{"formula": "BaH2TeO2F4", "sg": "Pmn2_1, orthorhombic", "case": "Sb_Te center, 1/4 substitution", "xc": "HSE06", "cell length a [angstrom]": 8.352, "cell length b [angstrom]": 7.064, "lattice constant c [angstrom]": 4.748, "mean dopant-site bond length (CN = 5) [angstrom]": 2.035, "ΔV/V (per-atom volumes) [%]": -0.305}